First-principles data

r2SCAN meta-GGA predicts that orthorhombic Ba5ZnIn2 intermetallic (space group Pbam) has an In quadrupolar coupling constant CQ (absolute value) of 138 MHz and a highest In NQR frequency of 21.5 MHz.